Simulation summary

Compound, Space group, System, Theory, Remark, Overall reaction energy per atom removed [eV]
CaO(s), Fm-3m, etch reaction CaO(s) + 2 Hacac(g) → Ca(acac)2(g) + H2O(g), RPBE//r2SCAN+rVV10, only r2SCAN+rVV10 has a lab check's verdict, -0.44